Computed values

| formula | symmetry | method | result |
|---|---|---|---|
| Mg<sub>2</sub>Hg<sub>4</sub>S<sub>2</sub>TeSe<sub>3</sub> | P1 | GGA-PBEsol | G<sub>Hill</sub> 14.55 GPa; E<sub>VRH</sub> 39.76 GPa; highest Gamma-point phonon wavenumber of the calculated cell 339.7 cm⁻¹; mixing energy relative to MgHg<sub>2</sub>STe<sub>2</sub> and MgHg<sub>2</sub>SSe<sub>2</sub> in the Cm structure -2.694 meV/atom; Hill-averaged Poisson ratio 0.366; longitudinal wave speed c<sub>L</sub> in a polycrystal 3.278 km/s |
| Cu<sub>8</sub>GaSi<sub>2</sub> | Immm | MACE-MPA-0 (machine-learned potential) | G<sub>Hill</sub> 39.38 GPa; E<sub>VRH</sub> 106.8 GPa; highest Gamma-point phonon wavenumber of the calculated cell 334.6 cm⁻¹; Hill-averaged Poisson ratio 0.356; longitudinal wave speed c<sub>L</sub> in a polycrystal 4.847 km/s; transverse acoustic velocity v<sub>T</sub> in polycrystalline form 2.290 km/s |
| CdZnHg2STe3 | Amm2 | MACE-MPA-0 (machine-learned potential) | G<sub>Hill</sub> 14.77 GPa; E<sub>VRH</sub> 39.33 GPa; highest Gamma-point phonon wavenumber of the calculated cell 208.4 cm⁻¹; mixing energy relative to CdHg<sub>3</sub>STe<sub>3</sub> and CdZn<sub>3</sub>STe<sub>3</sub> in the Amm2 structure 6.741 meV/atom; Hill-averaged Poisson ratio 0.332; longitudinal wave speed c<sub>L</sub> in a polycrystal 3.034 km/s |
| Y6In2N | Fm-3m | PET-OMat-S (machine-learned potential) | G<sub>Hill</sub> 40.37 GPa; E<sub>VRH</sub> 99.37 GPa; elastic modulus C<sub>11</sub> 108.8 GPa; elastic modulus C<sub>12</sub> 37.86 GPa; elastic modulus C<sub>44</sub> 44.04 GPa; Hill-averaged Poisson ratio 0.231 |
| CsCo3O6 | C2/m | SevenNet-l3i5 (machine-learned potential) | G<sub>Hill</sub> 16.99 GPa; E<sub>VRH</sub> 45.64 GPa; Hill-averaged Poisson ratio 0.343; longitudinal wave speed c<sub>L</sub> in a polycrystal 3.938 km/s; transverse acoustic velocity v<sub>T</sub> in polycrystalline form 1.926 km/s; Debye characteristic temperature from elastic data 262.9 K |
| Sr<sub>2</sub>CuSb | I4/mmm | GGA-PBEsol | G<sub>Hill</sub> 23.62 GPa; E<sub>VRH</sub> 58.74 GPa; elastic modulus C<sub>11</sub> 69.05 GPa; elastic modulus C<sub>12</sub> 26.66 GPa; elastic modulus C<sub>13</sub> 19.29 GPa; elastic modulus C<sub>33</sub> 75.14 GPa |
| CrMo<sub>3</sub>B<sub>4</sub> | Cm | PET-OMat-S (machine-learned potential) | G<sub>Hill</sub> 173.9 GPa; E<sub>VRH</sub> 433.8 GPa; highest Gamma-point phonon wavenumber of the calculated cell 713.6 cm⁻¹; mixing energy relative to CrB and MoB in the Cmcm structure 24.01 meV/atom; Hill-averaged Poisson ratio 0.247; longitudinal wave speed c<sub>L</sub> in a polycrystal 8.045 km/s |
| Mo<sub>4</sub>S<sub>5</sub>Se<sub>2</sub>Te | Pm | PET-MAD-S 1.6+D3(BJ) (machine-learned potential) | G<sub>Hill</sub> 28.92 GPa; E<sub>VRH</sub> 70.61 GPa; Hill-averaged Poisson ratio 0.221 |
| Ba<sub>2</sub>SrSnO | P4/mmm | AM05 | G<sub>Hill</sub> 29.74 GPa; E<sub>VRH</sub> 72.21 GPa; highest Gamma-point phonon wavenumber of the calculated cell 207.6 cm⁻¹; Hill-averaged Poisson ratio 0.214; longitudinal wave speed c<sub>L</sub> in a polycrystal 3.876 km/s; transverse acoustic velocity v<sub>T</sub> in polycrystalline form 2.338 km/s |
| YRu<sub>4</sub>As<sub>6</sub>P<sub>6</sub> | R-3 | SevenNet-l3i5 (machine-learned potential) | G<sub>Hill</sub> 38.91 GPa; E<sub>VRH</sub> 106.8 GPa; highest Gamma-point phonon wavenumber of the calculated cell 371.6 cm⁻¹; mixing energy relative to YRu<sub>4</sub>P<sub>12</sub> and YRu<sub>4</sub>As<sub>12</sub> in the Im-3 structure 23.74 meV/atom; Hill-averaged Poisson ratio 0.372; longitudinal wave speed c<sub>L</sub> in a polycrystal 5.414 km/s |
| Ag<sub>2</sub>SnSSe<sub>2</sub> | Cmc2<sub>1</sub> | PET-MAD-S 1.6 (machine-learned potential) | G<sub>Hill</sub> 8.96 GPa; E<sub>VRH</sub> 24.99 GPa; Hill-averaged Poisson ratio 0.395; longitudinal wave speed c<sub>L</sub> in a polycrystal 3.074 km/s; transverse acoustic velocity v<sub>T</sub> in polycrystalline form 1.279 km/s; Debye characteristic temperature from elastic data 144.5 K |
| Cu<sub>2</sub>CoGeO<sub>5</sub> | C2/m | PET-OMat-S (machine-learned potential) | G<sub>Hill</sub> 35.61 GPa; E<sub>VRH</sub> 95.56 GPa; highest Gamma-point phonon wavenumber of the calculated cell 745.3 cm⁻¹; Hill-averaged Poisson ratio 0.342; longitudinal wave speed c<sub>L</sub> in a polycrystal 5.394 km/s; transverse acoustic velocity v<sub>T</sub> in polycrystalline form 2.646 km/s |